1. Sc2Tc2C3 in C2/m: DFT-r2SCAN density 6.05 g/cm³, cohesive energy 6.73 eV/atom, states at Fermi level 0.387 per eV per atom
2. In5As3S3 in Pmm2, #25: r2SCAN+rVV10 density 4.82 g/cm³, energy above competing phases 55 meV/atom, cohesive energy 3.36 eV/atom
3. ScZr6N8 in Fm-3m, #225: DFT-r2SCAN density 6.25 g/cm³, energy above competing phases 28 meV/atom, cohesive energy 6.99 eV/atom, states at Fermi level 0.16 per eV per atom
4. LiZn2V3O8 in C2/m, #12: r2SCAN+rVV10 density 4.93 g/cm³, energy above competing phases -5 meV/atom, cohesive energy 5.43 eV/atom
5. ScCuGa5 in P4/mmm, #123: DFT-r2SCAN density 6.51 g/cm³, energy above competing phases 30 meV/atom, cohesive energy 3.46 eV/atom, states at Fermi level 0.35 per eV per atom
6. MnSbSe4 in P2/m, #10: r2SCAN+rVV10 density 5.75 g/cm³, energy above competing phases 37 meV/atom, cohesive energy 3.27 eV/atom, states at Fermi level 0.36 per eV per atom
7. SmCo4Sn6 in I-42m, #121: r2SCAN+rVV10 density 8.86 g/cm³, energy above competing phases 30 meV/atom, states at Fermi level 0.42 per eV per atom
8. Ti3ZnN in Pm-3m: DFT-r2SCAN density 5.43 g/cm³, energy above competing phases 23 meV/atom, cohesive energy 5.04 eV/atom, states at Fermi level 0.61 per eV per atom
9. AcMg6Au4 in P-6m2, #187: DFT-r2SCAN density 8.24 g/cm³, energy above competing phases 3 meV/atom, cohesive energy 3.11 eV/atom, states at Fermi level 0.47 per eV per atom
10. ZnPd3P16F48 in F-43m, #216: r2SCAN+rVV10 density 2.81 g/cm³, energy above competing phases 101 meV/atom, cohesive energy 4.06 eV/atom, states at Fermi level 0.22 per eV per atom
11. NaSr7Ti6Ir2O24 in P1: DFT-HSE06 density 5.95 g/cm³, energy above competing phases 14 meV/atom
12. CdIn4Sb4Se in R3m, #160: r2SCAN+rVV10 density 5.64 g/cm³, energy above competing phases 18 meV/atom, cohesive energy 2.87 eV/atom
13. Ti2HgN in P6_3/mmc, #194: DFT-PBEsol density 9.31 g/cm³, energy above competing phases -56 meV/atom, states at Fermi level 0.50 per eV per atom
14. Fe6CoSi in R3m: r2SCAN+rVV10 density 7.80 g/cm³, energy above competing phases 13 meV/atom, cohesive energy 5.09 eV/atom, states at Fermi level 0.55 per eV per atom
15. Ag2ZnSiSe3S in Cm: DFT-r2SCAN density 5.17 g/cm³, energy above competing phases 52 meV/atom, cohesive energy 3.27 eV/atom
16. Cd2Zn2TeSe3 in C2, #5: DFT-r2SCAN density 5.54 g/cm³, energy above competing phases 27 meV/atom, cohesive energy 2.60 eV/atom